## Li7ZnSi (P3m1)
DFT-PBE results
ΔE<sub>f</sub>: -0.2 eV atom⁻¹

## Pb<sub>2</sub>ZnF<sub>6</sub> (Cmce)
DFT-HSE06 results
net magnetic moment μ: 0.0 Bohr magnetons per atom

## ordered Cs<sub>0.5</sub>Na<sub>0.5</sub>TlBeF<sub>4</sub> (P3m1)
DFT-HSE06 results
calculated min. direct gap: 6.08 eV
density ρ: 5.25 g/cm³
energy relative to the most stable decomposition products: 21 meV per atom

## K<sub>2</sub>NaGaAs<sub>2</sub> (Ibam)
DFT-PBE results
net magnetic moment μ: 0.0 Bohr magnetons per atom